Calculated properties

Nb4GaGe (space group #124), (101) surface, slab thickness = 10.0 Å by r2SCAN+SOC -> density of states within about 0.2 eV of the Fermi level 0.733 states/eV per atom
CuHg2InSe4 (space group #8), neutral Cu vacancy (V_{Cu}), 32-atom simulation cell by HSE -> theoretical widest gap near the Fermi level 0.368 eV, theoretical gap between filled and empty levels 0.000 eV
La8Ge5Bi (space group #82), neutral Ge vacancy (V_{Ge}) (site 1 of 2), vs. pure elements, 28 atoms/cell by r2SCAN+SOC -> formation energy 3.12 eV
SrPuO4 (space group #166), (11-20) surface, slab thickness = 3.9 Å by GGA-PBEsol -> surface energy 0.55 J/m2
SiBiTe3, Sn dopant on a Bi site (Sn_{Bi}) in a sheet, dopant: Sn, 16.7% by GGA-PBEsol (remark: doubtful) -> net spin moment of the cell 0.500 μB, largest spin moment on one atom 0.076 μB
K2TiBr4I2 (space group C2/m), Zr substituting for Ti, 1 in 4 by HSE -> theoretical widest gap near the Fermi level 2.507 eV, theoretical gap between filled and empty levels 2.507 eV
MgYAlGe2 (space group P3m1), (11-20) surface, 8.5 Å film by MVS -> ionization energy 4.09 eV
CuZnOS (space group P3m1), (11-20) surface, 6.6 Å film by r²SCAN -> work function 5.78 eV
Ti5Zn2Al (space group I4/mmm), (100) surface, 5.9 Å film by r²SCAN -> surface energy 1.93 J/m2
Hf2TiS4Se2, neutral Se-on-S antisite (next to 2 Hf and 1 Ti) in a sheet, 27-atom cell by HSEsol -> theoretical widest gap near the Fermi level 1.079 eV, theoretical gap between filled and empty levels 1.079 eV
TiBi4 (space group #124), (100) surface, slab thickness = 13.9 Å by GGA-PBEsol -> mean distance to the nearest neighbour 2.934 Å, distance between the film's outermost nuclei 11.42 Å, shortest distance between two atoms 2.906 Å
Ti6O7 (space group #12), Se dopant on an O site (Se_{O}) (site 3 of 4), site fraction 1/14 by SCAN+rVV10 (remark: doubtful: it includes the strain energy of another functional's geometry) -> substitution energy 5.31 eV
chalcopyrite BeGeN2, (110) surface, slab thickness = 7.4 Å by OFR2 -> ionization energy 5.76 eV
Nb5MoSi2 (space group #115) by PET-MAD-S 1.6 (machine-learned potential) -> volume 16.3 Å³/atom
Na3Ba3SbBi2 (space group #189) by WC -> mean electron effective mass 0.10 m_e
SrGaSi (space group P-6m2), (11-20) surface, 16.6 Å film by r²SCAN -> work function 3.72 eV
Ga3Al4N7 (space group C2/m), Ge substituting for Al (site 2 of 2), 1 in 16 by r2SCAN+rVV10 -> theoretical widest gap near the Fermi level 2.323 eV, theoretical gap between filled and empty levels 0.000 eV
Ti3In (space group #225) by PBEsol+SOC -> density of states within about 0.2 eV of the Fermi level 1.369 states/eV per atom, largest spin moment on one atom 0.868 μB, largest orbital moment on one atom, in size 0.013 μB
SrAuCuSi2 (space group #119) by GGA-PBEsol (remark: without LO-TO splitting) -> highest zone-center phonon frequency 366 cm-1
1T-tantalum(IV) sulfide, 2D sheet, 1 layer thick by r2SCAN+D3(BJ) -> mean distance to the nearest neighbour 2.468 Å, height between the outermost atoms 3.029 Å, lattice constant a 3.375 Å
tetragonal germanium phosphide, (110) surface, slab thickness = 7.5 Å by BEEF-vdW -> density of states within about 0.2 eV of the Fermi level 0.419 states/eV per atom
MnSb2S4 (space group #2), N dopant on a S site (N_{S}) (site 2 of 4), site fraction 1/16 by B1WC (remark: not the ground state; doubtful: the cells may differ in a second way, such as a distortion that only some of them made, so their differences needn't come from the stated change) -> theoretical widest gap near the Fermi level 0.604 eV, theoretical gap between filled and empty levels 0.000 eV; vs experiment: undoped MnSb2S4 (phase not stated): band gap = 1.0 eV (600 to 750 K, thermal gap, electrical conductivity)
Cs2TaBr6 (space group #225) by r²SCAN -> lattice constant a 10.86 Å
Ti2V2AlN3 (space group P63/mmc) by r²SCAN -> lattice constant a 2.935 Å, lattice constant c 22.84 Å
Y2SnC (space group #166), (11-20) surface, slab thickness = 7.2 Å by GGA-PBEsol -> surface energy 1.28 J/m2
Nd2Al2SiGe3 (space group #156) by MACE-MPA-0 (machine-learned potential) -> shear modulus (Hill average) 23.83 GPa, Young's modulus (Hill average) 64.04 GPa, highest zone-centre vibration of the computed cell 278.4 cm⁻¹, energy of mixing from NdAlSi2 and NdAlGe2 in the P-3m1 structure -3.509 meV/atom, Poisson's ratio (Hill average) 0.343, longitudinal speed of sound in a polycrystal 4.233 km/s
OsAl (space group Pm-3m), (110) surface, 10.6 Å film by HSE -> theoretical band gap 0.00 eV; vs experiment: bulk OsAl (Pm-3m): band gap = 0 eV (a metal, no gap)
Ba2LaRuS5O (space group #107) by r2SCAN+D3(BJ)-ATM (remark: not the ground state) -> theoretical band gap 0.00 eV
Cd3HgSeTe3 (space group #1), Ga dopant on a Cd site (Ga_{Cd}) (site 3 of 3), site fraction 1/12 by HSE -> theoretical widest gap near the Fermi level 0.707 eV, theoretical gap between filled and empty levels 0.000 eV
Ga3N2P (space group P3m1), (11-20) surface, 10.2 Å film by DFT-LDA -> electron affinity 4.66 eV
NbIrCu4 (space group #216), Ru dopant on a Cu site (Ru_{Cu}), site fraction 1/16 by r2SCAN+rVV10 -> density of states within about 0.4 eV of the Fermi level 0.428 states/eV per atom
CaSc4Ga5 (space group #123), (110) surface, slab thickness = 4.8 Å by r2SCAN+D3(BJ) -> work function 3.53 eV